optB88-vdW gives PbSn6GeS8 in R3 a net magnetization of 0.0 μ_B/atom.
r2SCAN+U predicts that monoclinic FeO (iron monoxide) in C2/c, monoclinic has a calculated density of 5.79 g/cc and an energy relative to competing phases of 14 meV per atom. As measured, FeO (wüstite, Fm-3m) has a density of 5.745 g/cm³ (actual composition about Fe0.95O).
r2SCAN meta-GGA predicts that monoclinic Al1 O5 Sb1 Sr2 in P2₁/c, monoclinic has a net magnetization of 0.0 μ_B/atom.
r2SCAN meta-GGA gives orthorhombic K1 Nb1 O6 Sr1 V1 in Fddd, orthorhombic a V/N of 12 Å^3/atom.
r2SCAN+rVV10 gives monoclinic As1 Ir1 O4 in P2₁/c, monoclinic a calculated density of 9.21 g/cc and a cohesive energy of the solid of 4.76 eV atom⁻¹.
HSE06 hybrid DFT predicts that β-NaFeO2-type lithium selenoindate has a net magnetization of 0.0 μ_B/atom.
PBEsol+DMFT at 600 K with a fixed double counting gives La21Fe8C12Sb7 in Fm-3m (double counting: fixed, bands: pbesol, kelvin: 600) a percentage of magnetic-ion-derived states at the poorer edge of the DMFT gap Eg, reported as 0 if Eg is zero or set by a wide band of 0.00 %.
r2SCAN+rVV10 gives orthorhombic Hf1 Mn2 Se4 in Cmmm, orthorhombic a net magnetization of 0.0 μ_B/atom.
r2SCAN+U predicts that monoclinic Co3 Cu1 O4 in C2/m, monoclinic has a calculated density of 6.50 g/cc and an energy relative to competing phases of 56 meV per atom.
r2SCAN+rVV10 predicts that monoclinic Nd1 Os1 Te4 Tm4 in Cm, monoclinic has a ΔHf of -1.3 eV atom⁻¹.
r2SCAN meta-GGA gives TiMn2C2 in R-3m a ΔHf of -0.4 eV atom⁻¹.
r2SCAN meta-GGA predicts that KAl2SbO6 in P1 has a net magnetization of 0.0 μ_B/atom.